Computed values

Within r2SCAN+rVV10, NbSe8Sn2Ti (P3m1) (-3% biaxial strain in the (0001) plane) is found to have an electronic density of states near the Fermi level (within about 0.4 eV) of 0.263 states/eV per atom, a total energy per atom referenced to zero strain of 21.10 meV per atom and an average of the two in-plane principal stresses (tension taken as positive) of -4.873 GPa.
B5GaN3P3 (Cm) was studied in hybrid DFT (HSE06), where its electronic density of states near the Fermi level (within about 0.4 eV) equals 0.115 states/eV per atom.
Within r2SCAN+SOC, TaTi7N4 (P3m1) is found to have an electronic density of states near the Fermi level (within about 0.4 eV) of 0.648 states/eV per atom.
Within DFT-PBEsol, As8InPbSi2Zn4 (Amm2) (+1% uniaxial strain along [010]) is found to have an electronic density of states near the Fermi level (within about 0.4 eV) of 0.308 states/eV per atom, a total energy per atom referenced to zero strain of 0.303 meV per atom and a uniaxial stress σ (positive in tension) of 0.654 GPa.
CCdHf2Mn (P4/mmm) was studied in GAM (remark: doubtful: a missing or small moment may come from starting with too little spin, or none), where its electronic density of states near the Fermi level (within about 0.4 eV) equals 0.579 states/eV per atom.
Within HISS, La5O12Pb2 (C2/m) is found to have an electronic density of states near the Fermi level (within about 0.4 eV) of 0.552 states/eV per atom.
Within HSEsol, CuFeGe (Cmcm) (on the lattice of FeCuSi) is found to have an electronic density of states near the Fermi level (within about 0.4 eV) of 0.252 states/eV per atom and a largest atomic spin magnetic moment of 2.648 μ_B.
Within MS-B86bl, Fe3N2 (I4/mmm) (spins alternating (100) planes) is found to have an electronic density of states near the Fermi level (within about 0.4 eV) of 0.829 states/eV per atom, a largest atomic spin magnetic moment of 2.629 μ_B and a ΔE relative to the FM-initialized calculation of 2.11 meV per Fe atom.
Within DFT-PBEsol, InNi (Cmmm) (at 9 GPa) is found to have an electronic density of states near the Fermi level (within about 0.4 eV) of 0.454 states/eV per atom.
Within BEEF-vdW, Sn7C2Si5 (R3m) is found to have an electronic density of states near the Fermi level (within about 0.4 eV) of 0.173 states/eV per atom.
Within DFT-PBEsol, Al5Co2Ni2Pt (P4mm) (P4mm order with 27% unlike pairs) is found to have an electronic density of states near the Fermi level (within about 0.4 eV) of 0.494 states/eV per atom and an E − E(P4mm order, 9% unlike pairs) of 1.999 meV per atom.
Ti2MnPt2CoAl2 (C222) (P-4m2 order) was studied in hybrid DFT (HSE06), where its electronic density of states near the Fermi level (within about 0.4 eV) equals 0.089 states/eV per atom, its spin polarization around the Fermi energy equals 65.21 % and its largest atomic spin magnetic moment equals 1.834 μ_B.
PuRu2Si2 (Fmmm) (+2.4% biaxial strain in the (001) plane) was studied in MVS (remark: not the ground state), where its electronic density of states near the Fermi level (within about 0.4 eV) equals 0.507 states/eV per atom and its largest atomic spin magnetic moment equals 4.889 μ_B.
orthorhombic CuLa2O4 (+1.5% shear strain between [001] and [100]) was studied in DFT-PBEsol, where its electronic density of states near the Fermi level (within about 0.4 eV) equals 0.157 states/eV per atom, its total energy per atom referenced to zero strain equals 0.882 meV per atom and its shear stress component equals 1.397 GPa.
CoPdAu2In (P3m1) was studied in DFT (r2SCAN), where its electronic density of states near the Fermi level (within about 0.4 eV) equals 0.461 states/eV per atom and its largest atomic spin magnetic moment equals 2.097 μ_B.
Within DFT (r2SCAN), Mo4CoNi3Si4 (Pm) (on the lattice of Ti4CoNi3Si4) is found to have an electronic density of states near the Fermi level (within about 0.4 eV) of 0.732 states/eV per atom.
Al3C2NTi9 (P-3m1) was studied in rMS-RPBEl, where its electronic density of states near the Fermi level (within about 0.4 eV) equals 0.771 states/eV per atom.
HfSTe7Zr3 (P3m1) was studied in rev-vdW-DF2, where its electronic density of states near the Fermi level (within about 0.4 eV) equals 0.342 states/eV per atom.
Fe3SnTe2 (P63/mmc) was studied in r2SCAN+rVV10, where its electronic density of states near the Fermi level (within about 0.4 eV) equals 0.594 states/eV per atom, its spin polarization around the Fermi energy equals -35.14 %, its largest atomic spin magnetic moment equals 2.923 μ_B and its orbital moment of the most magnetic element equals 0.088 μ_B.
Within DFT (r2SCAN), Al5Ga3Ru6 (Pm) is found to have an electronic density of states near the Fermi level (within about 0.4 eV) of 0.482 states/eV per atom.
Pt3S4Se6V2 (P3m1) (-0.75% biaxial strain in the (0001) plane) was studied in rev-vdW-DF2, where its electronic density of states near the Fermi level (within about 0.4 eV) equals 0.481 states/eV per atom, its spin polarization around the Fermi energy equals 62.86 %, its largest atomic spin magnetic moment equals 1.296 μ_B, its total energy per atom referenced to zero strain equals 0.785 meV per atom and its average of the two in-plane principal stresses (tension taken as positive) equals -0.917 GPa.
BaO9Ta7 (P4/mmm) was studied in DFT (r2SCAN), where its electronic density of states near the Fermi level (within about 0.4 eV) equals 0.189 states/eV per atom, its Hill shear modulus equals 148.1 GPa, its VRH Young's modulus equals 367.3 GPa, its elastic stiffness constant C11 equals 534.4 GPa, its elastic stiffness constant C12 equals 106.9 GPa and its elastic stiffness constant C13 equals 113.4 GPa.
TaGe2 (Pnma) (+1.5% uniaxial strain along [100]) was studied in hybrid DFT (HSE06), where its electronic density of states near the Fermi level (within about 0.4 eV) equals 0.361 states/eV per atom.
HgPbSe4Sn2 (P2/m) was studied in hybrid DFT (HSE06), where its electronic density of states near the Fermi level (within about 0.4 eV) equals 0.165 states/eV per atom.
Within DFT (r2SCAN), Cu3Ta13 (Amm2) is found to have an electronic density of states near the Fermi level (within about 0.4 eV) of 0.865 states/eV per atom.
Within vdW-DF-cx, RhZn13 (C2/m) is found to have an electronic density of states near the Fermi level (within about 0.4 eV) of 0.207 states/eV per atom.
NbS7SeW3 (P3m1) (at 1 GPa) was studied in LDA+SOC, where its electronic density of states near the Fermi level (within about 0.4 eV) equals 0.220 states/eV per atom.
Co3FeS4Se4 (C2/m) was studied in rVV10, where its electronic density of states near the Fermi level (within about 0.4 eV) equals 0.857 states/eV per atom, its spin polarization around the Fermi energy equals -16.98 % and its largest atomic spin magnetic moment equals 1.570 μ_B.
Within DFT (r2SCAN), Ti2PtAl3 (P63/mmc) (+2% biaxial strain in the (0001) plane) is found to have an electronic density of states near the Fermi level (within about 0.4 eV) of 0.470 states/eV per atom, a spin polarization around the Fermi energy of -14.61 % and a largest atomic spin magnetic moment of 1.065 μ_B.
Ga8N4P2SbAs (Cm) was studied in HSEsol, where its electronic density of states near the Fermi level (within about 0.4 eV) equals 0.078 states/eV per atom.
Co4CuRhTi2 (P4/mmm) was studied in DFT-PBEsol, where its electronic density of states near the Fermi level (within about 0.4 eV) equals 1.035 states/eV per atom, its spin polarization around the Fermi energy equals -19.95 % and its largest atomic spin magnetic moment equals 0.650 μ_B.
AlCu4InS6 (Cm) was studied in hybrid DFT (HSE06), where its electronic density of states near the Fermi level (within about 0.4 eV) equals 0.407 states/eV per atom.